Computed values

crystal, symmetry, case, method, remark, result
Cu2HfRb2S4, C222, -, TPSS, -, calculated minimum direct band gap 2.315 eV
Cd4HgSe5, R3m, at 8 GPa, TASK, -, calculated electronic band gap 1.3 eV
Mg4STe3, Cm, -, HSE06, -, mean atomic volume 31 Å^3/atom
CsK4CuO2S, P4/mmm, on the lattice of RbK4CuO2S, HISS+SOC, -, calculated minimum direct band gap 3.349 eV
AuNiSbSn, P3m1, -, PBEsol, -, bulk modulus B 108 GPa
Co8Ru, I4/mmm, -, HSE06, doubtful: the cell isn't fully relaxed, calculated electronic band gap 0.0 eV
CuPtTiZn, I-4m2, -, vdW-DF, -, mean density of states in a window of roughly ±0.2 eV centred on EF 0.832 states/eV per atom; mean Fermi speed 2.954 10⁵ m/s
LuCu2O4, I41/a, -, HSE06, -, formation energy -1.7 eV atom⁻¹